Computed values

PBE gives AlGa₃In₄N₈ [P4̄] a calculated smallest direct gap of 0.653 eV.

Tersoff (force field) gives Si₃C [R3m] (under 20 GPa) (remark: doubtful: it relaxed to a cell whose proportions differ from the given one's by over 8%) a volume of 12.6 Å³ per atom.

r²SCAN+rVV10 predicts that ScBSb₂ [Pmma] (in the unit cell of AlBSb₂) has a density of states within about 0.2 eV of the Fermi level of 0.431 states/eV per atom.

PBE+D3(BJ) gives Pt₂VSe₆ [C2/m] a magnetic moment of 0.16 μB per atom.